Computed values

crystal, space group, theory, remark, bulk-to-shear modulus ratio, compressional wave velocity [km s⁻¹], transverse speed of sound [km s⁻¹], mean sound velocity vm [km s⁻¹], θ_Debye [K], amorphous limit of the lattice thermal conductivity [W/(m·K)]
tetragonal Zr3Co2Al5, "P4/mbm, #127", DFT (r2SCAN), "metallic, and in good metals electrons carry most of the heat", 1.51, 6.89, 4.09, 4.53, 533, 1.3
orthorhombic SrIrO4, "Cmc21, #36", DFT (r2SCAN), -, 2.41, 4.92, 2.54, 2.85, 358, 1.0